First-principles data

When HfZrO4 (P-1) is calculated with r²SCAN+rVV10, the bulk elastic modulus is 182 GPa.
When MnGa2 (P-1) is calculated with r²SCAN, the bulk elastic modulus is 73 GPa.
When La3AlS6 (Cmc21) is calculated with r²SCAN, the bulk elastic modulus is 62 GPa.
When Ba3S4I2 (C2/c) is calculated with r²SCAN+rVV10, the bulk elastic modulus is 34 GPa.